With HSE06 + one-dimensional multiphonon theory, we obtain for a Cu–vacancy defect pair (CuZn–VO) in wurtzite zinc oxide (overall spin moment 0 μB when the defect charge is +1, 1 μB when it is 0) (remark: a lower electronic state was found; one charge is never the lowest (negative U); one vibration describes it poorly; from an extrapolated curve; other routes probably dominate; such values missed their lab check badly, and real capture can be far faster) a σn (direct multiphonon, 300 K, q = +1) of 9.9e-16 cm², a σn (direct multiphonon, 150 K, q = +1) of 1.2e-18 cm², a σn (direct multiphonon, 450 K, q = +1) of 9.5e-15 cm², a direct multiphonon rate coefficient for electron capture at T = 300 K into the defect with initial charge q = +1 of 2.3e-08 cm³/s and an Ea of the electron capture cross section around 300 K, defect initially in charge state +1 of 0.18 eV.

With DFT (r2SCAN), we obtain for Mo-site Ag (AgMo) in molybdenum monocarbide (P-6m2, hexagonal) (rich limits from the elemental reference phases or the onset of spontaneous vacancy formation, neglecting secondary compound phases) (remark: not checked against measurements) a solution energy of Ag under Mo-rich conditions, relative to bulk Ag of 5.25 eV and a solution energy of Ag under C-rich conditions, relative to bulk Ag of 4.82 eV.